Simulation summary

Q: What does r2SCAN+rVV10 give for the reaction Mo(MeCp)(CO)2(NO) → O* + C8H7MoNO2* (Mo(MeCp)(CO)2(NO) = dicarbonyl(methylcyclopentadienyl)(nitrosyl)molybdenum) at a full inhibitor layer of aniline (bound by aniline → C6H6N* + ½ H2; 2.0 per nm²), less one molecule per cell, on bare W(110) (1.48 nm² cell)?
A: The q_Bader of the reacting W atom at the transition state is 0.36 e, the q_Bader of the reacting N atom at the transition state is -1.07 e and the q_Bader of the reacting O atom at the transition state is -0.74 e.